crystal	symmetry	functional	result
Sc4Fe2In5	P2/m	r2SCAN	Fe local moment 2.30 μ_B
monoclinic Sr$_{8}$Zn$_{2}$In	No. 12	r2SCAN	Zn local moment 0.26 μ_B; In local moment 0.15 μ_B
tetragonal TaCo$_{2}$Ni	No. 123	r2SCAN	Ta local moment -0.20 μ_B; Co local moment 0.64 μ_B; Ni local moment 0.11 μ_B
triclinic Li$_{2}$Mn$_{2}$OF$_{6}$	No. 2	r2SCAN+U	O local moment -0.11 μ_B